DFT results

Pb4Zr2Sb2O13 (Imm2, No. 44) by r2SCAN meta-GGA -> atomic volume 14.6 Å³/atom